With DFT-PBEsol, we obtain for Mo on Cu's site next to a vacancy of Cu in Cu (Fm-3m) (in the lowest form on its migration path) (remark: a rival form or path lies close; this method missed its lab check) a trace of the relaxation volume tensor of 1.2 Å³.
With DD-r2SCAN, we obtain for Br on the O site (Br(O)) in monoclinic HfO2 (P21/c, monoclinic) (in its lowest form at each charge) (remark: not checked against measurements) a relaxation volume ΔV_rel of the +3 charge state, Fermi energy at the valence band edge of 10.8 Å³, a ΔV_rel (q = +3, EF = EC) of 14.5 Å³, a dΔE_f/dε for (001) in-plane biaxial strain (positive in tension), q = +3, εF = 0 at the VBM of -219 meV/% and a strain derivative of the defect formation energy under uniaxial tension along [100], charge state +3, Fermi level at the VBM of -14 meV/%.
Calculations on a Si–N defect pair (Si(Ga)–N(O)) in monoclinic Ga2O3 (in its lowest form at each charge) with DFT (r2SCAN) (remark: the pair may not be bound; not checked against measurements) yield a relaxation volume ΔV_rel of the +1 charge state, Fermi energy at the valence band edge of -2.8 Å³ and a ΔV_rel (q = +1, EF = EC) of 4.4 Å³.
Calculations on S_Ge at the (111) CTB in Ge (Fd-3m, cubic) (charge 0) with r2SCAN (VASP) yield a relaxation volume at a bulk-like site far from the fault plane of 2.8 Å³.